{"formula": "cubic ordered Mg0.5Zn0.5Al2O4", "sg": "F-43m, no. 216", "xc": "PBEsol", "density [g/cm³]": 4.065, "mean distance to the nearest neighbour [Å]": 1.923, "lattice constant a [Å]": 8.103, "mean distance from the Al site to its 6 nearest neighbours [Å]": 1.921}
{"formula": "delafossite CuScO2", "sg": "R-3m, no. 166", "xc": "PBEsol", "density [g/cm³]": 4.655, "mean distance to the nearest neighbour [Å]": 1.886, "lattice constant a [Å]": 3.202, "lattice constant c [Å]": 16.93, "mean distance from the Sc site to its 6 nearest neighbours [Å]": 2.107, "expt.": "a = 3.22, c = 17.099 Å (delafossite)"}
{"formula": "SnZn2Te3", "sg": "I4/mmm", "xc": "PBE", "density [g/cm³]": 6.536, "mean distance to the nearest neighbour [Å]": 2.899, "lattice constant a [Å]": 4.254, "lattice constant c [Å]": 17.75, "mean distance from the Zn site to its 6 nearest neighbours [Å]": 2.977}
{"formula": "cubic Cu3NbO4", "sg": "P-43m, no. 215", "xc": "PBEsol", "density [g/cm³]": 4.346, "mean distance to the nearest neighbour [Å]": 1.987, "lattice constant a [Å]": 5.102, "mean distance from the O site to its 4 nearest neighbours [Å]": 2.071}
{"formula": "tetragonal GaPO4", "sg": "I-4, no. 82", "xc": "PBE", "density [g/cm³]": 2.921, "mean distance to the nearest neighbour [Å]": 1.597, "lattice constant a [Å]": 4.999, "lattice constant c [Å]": 7.492, "shortest distance from Ga to another atom [Å]": 1.844, "expt.": "GaPO4 (trigonal, P3121): density = 3.567 g/cm³"}
{"formula": "trigonal ordered GaSe0.5S0.5", "sg": "P-3m1, no. 164", "xc": "PBE+D3(BJ)", "density [g/cm³]": 4.517, "mean distance to the nearest neighbour [Å]": 2.408, "lattice constant a [Å]": 3.682, "lattice constant c [Å]": 15.69, "mean distance from the Ga site to its 4 nearest neighbours [Å]": 2.418}
{"formula": "BaCaYTaO6", "sg": "F-43m", "xc": "PBE", "density [g/cm³]": 6.014, "mean distance to the nearest neighbour [Å]": 2.218, "lattice constant a [Å]": 8.434, "mean distance from the Ta site to its 6 nearest neighbours [Å]": 1.999}
{"formula": "monoclinic BeMnSbCl", "sg": "Cm, no. 8", "xc": "rev-vdW-DF2", "density [g/cm³]": 4.451, "mean distance to the nearest neighbour [Å]": 2.295, "lattice constant a [Å]": 13.72, "lattice constant b [Å]": 3.859, "lattice constant c [Å]": 7.376, "β of the conventional cell [°]": 122.3}
{"formula": "tetragonal ordered Mg0.5Zn0.5S", "sg": "P-4m2, no. 115", "xc": "PBE", "density [g/cm³]": 2.954, "mean distance to the nearest neighbour [Å]": 2.395, "lattice constant a [Å]": 3.936, "lattice constant c [Å]": 5.581, "mean distance from the S site to its 4 nearest neighbours [Å]": 2.413}
{"formula": "rhombohedral Sc2As2Te3", "sg": "R-3m, no. 166", "xc": "PBE+D3(BJ)", "density [g/cm³]": 5.847, "mean distance to the nearest neighbour [Å]": 2.864, "lattice constant a [Å]": 3.755, "lattice constant c [Å]": 43.44, "mean distance from the As site to its 12 nearest neighbours [Å]": 3.366}
{"formula": "Al3SbAs2O12", "sg": "C2", "xc": "PBE", "density [g/cm³]": 3.313, "mean distance to the nearest neighbour [Å]": 1.738, "lattice constant a [Å]": 9.132, "lattice constant b [Å]": 5.131, "lattice constant c [Å]": 11.65, "β of the conventional cell [°]": 90.07}
{"formula": "tetragonal BaSrHfSnO6", "sg": "P4/nmm, no. 129", "xc": "PBEsol", "density [g/cm³]": 7.376, "mean distance to the nearest neighbour [Å]": 2.221, "lattice constant a [Å]": 5.830, "lattice constant c [Å]": 8.187}